According to HSE, MnMgRb₂H₆ [P3̄m1, #164] has a calculated band gap of 2.73 eV.
According to r2SCAN+U shifted to the HSE06 gap, Ca4Mn3AlO10 [Pm] has a calculated onset above band gap of 0.62 eV, an onset of direct absorption at 10 per μm of 2.81 eV, a direct absorption at 589 nm of 0.29 per μm and an efficiency of an ideal solar cell 0.5 μm thick by direct absorption of 12.5 %.